{"formula": "LaZrBr2", "sg": "R3m", "case": "two-dimensional crystal, 3-layer stack", "xc": "vdW-DF-C09", "remark": "doubtful", "work function [eV]": 4.2}
{"formula": "LiY3S3TeSe", "sg": "P-6", "xc": "PBE", "formation energy per atom [eV atom⁻¹]": -1.5}